DFT results

crystal, symmetry, theory, calculated least direct gap with spin-orbit coupling [eV]
Li6Ir2O7, P-1, DFT (r2SCAN), 0.27
Rb2TlI3, C2/m, r²SCAN+rVV10, 3.42
NaLiTlCl3, P21/m, r²SCAN+rVV10, 4.25
C21H30AuF6Sb, R3, r²SCAN+rVV10, 3.87
TlBi(SO4)2, R-3, DFT (r2SCAN), 3.60
2H-LiTaS2, -, DFT (r2SCAN), 1.63
SrPb2Br6, R-3m, r²SCAN+rVV10, 2.46
C2H12Cl6N6Sn, C2/c, r²SCAN+rVV10, 3.19
Cs2RbNp3O12, R-3m, DFT (r2SCAN), 0.79
K3Ca2TaO6, C2/m, DFT (r2SCAN), 4.59
KV2SbO8, C2/m, DFT (r2SCAN), 3.45
RbK2PbCl5, Immm, r²SCAN+rVV10, 2.90
Li2TlAlTe4, I-4, r²SCAN+rVV10, 1.31
K3NaNp2O9, P-3m1, DFT (r2SCAN), 0.67
CsInSnBr4, I4mm, r²SCAN+rVV10, 1.17
AuSbS3, P21/c, r²SCAN+rVV10, 0.96